Computed values

Mn1 Rb2 Te2 (space group Ibam), -2.25% isotropic strain within the (001) plane by PBEsol+U -> highest spin magnetic moment among all atomic sites 4.496 μ_B
Cs1 F6 Hg1 Mn1 Rb1 (space group P4/nmm) by HSEsol -> highest spin magnetic moment among all atomic sites 3.012 μ_B
Mn2OSe (space group R-3m) by DFT-PBE -> highest spin magnetic moment among all atomic sites 3.955 μ_B
Ba3 Cr2 La1 O8 (space group Amm2) by PBE+U -> highest spin magnetic moment among all atomic sites 2.900 μ_B
Al2 F9 Fe1 (space group P-3m1), +2% isotropic strain within the (0001) plane by RPBE+U -> highest spin magnetic moment among all atomic sites 4.477 μ_B
B7 Gd1 Mo1 Y2 (space group Cmcm) by PBE+U -> highest spin magnetic moment among all atomic sites 6.930 μ_B
C2 Co1 Ni1 O6 (space group R-3), +1.6% (10-10) biaxial strain, out-of-plane dimension fixed by DFT-PBE -> highest spin magnetic moment among all atomic sites 2.581 μ_B, strain energy Es 3.314 meV atom⁻¹, average of the two in-plane principal stresses (tension taken as positive) 3.929 GPa
rhodochrosite (MnCO3), +2% isotropic strain within the (10-10) plane by SCAN -> highest spin magnetic moment among all atomic sites 4.574 μ_B [lab value: unstrained MnCO3 (calcite, R-3c): ordered moment 5 μB (for Mn)]
Li4 Mn3 Nb3 O16 Te2 (space group Cm), +2.4% uniaxial deformation along [010], cell otherwise fixed by DFT-r2SCAN (remark: not the ground state) -> highest spin magnetic moment among all atomic sites 4.109 μ_B, strain energy Es 4.242 meV atom⁻¹, uniaxial tensile stress (negative in compression) 4.372 GPa
Li3 Mn5 O12 Tl4 (space group C2/m) by DFT-r2SCAN -> highest spin magnetic moment among all atomic sites 4.450 μ_B
Fe2 O9 Se3 (space group P63/m), -1.5% [0001] uniaxial strain by DFT-r2SCAN (remark: not the ground state) -> highest spin magnetic moment among all atomic sites 4.115 μ_B, strain energy Es 1.257 meV atom⁻¹, uniaxial tensile stress (negative in compression) -1.646 GPa
FeSnP2O8 (space group P21/m) by PBE+U -> highest spin magnetic moment among all atomic sites 3.760 μ_B